According to DFT (LDA), tetragonal SnZnO₂ (space group P4mm, tetragonal) (remark: doubtful) has a mean electron mass of 0.33 electron masses.
According to rigid-ion Morse (force field), monoclinic GeSi₂O₆ (space group C2, monoclinic) (uniaxial [001] strain of -1.5%) has an energy relative to the unstrained cell of 0.746 meV/atom and a uniaxial stress, positive in tension of -1.135 GPa.
According to SCAN, Fe2Co2PtNi (space group P4mm) (+3.6% biaxial strain in the (001) plane) has a density of states within about 0.2 eV of the Fermi level of 0.549 states/eV per atom, a spin polarisation near the Fermi level of -47.70 % and a largest spin moment on one atom of 3.037 μB.
At the DFT-PBEsol level, rhombohedral LaYAl₂O₆ (space group R32, rhombohedral) shows a mean electron mass of 1.27 electron masses.